Computed values

Compound, Space group, System, Theory, Mean screening shift of Al 2p3/2 [eV]
Al3Pt17Tm4, #47, element: Al, DFT-r2SCAN, 0.57